Calculated properties

yttrium iridium oxide (Y5Ir2O12) (C2/m, no. 12) by r2SCAN -> largest spin magnetic moment in an atom-centered sphere 0.62 μ_B